Calculated properties

With r2SCAN+rVV10, we obtain for silicon (100)-(2×1) with a single chlorine on each dimer atom, after 0.8 Cl per nm² are replaced by fluorine (A = 1.18 nm² per surface cell) a mean Bader charge (added F bonded to 1 Si) of -0.87 e and a mean F-Si bond length (added F bonded to 1 Si) of 1.602 Å.
With r2SCAN+rVV10, we obtain for the hydroxylated (-111) surface of monoclinic HfO<sub>2</sub> (2.3 μ1-OH and 2.3 bridging OH per nm²) with 3.1 HCl per nm² adsorbed (A = 1.31 nm² per surface cell) (remark: a rebuilt layer, which a real surface needn't reach) a mean Bader charge (added H bonded to 1 O) of 0.63 e and a mean H-O bond length (added H bonded to 1 O) of 0.979 Å.
Calculations on a rearranged configuration of the OH-covered amorphous Al<sub>2</sub>O<sub>3</sub> surface after exchange of 0.9 OH groups per nm² for Cl (A = 1.11 nm² per surface cell) with r2SCAN+rVV10 (remark: one patch of a glass that a learned potential made) yield a mean Bader charge (added Cl bonded to 1 Al) of -0.83 e and a mean Cl-Al bond length (added Cl bonded to 1 Al) of 2.170 Å.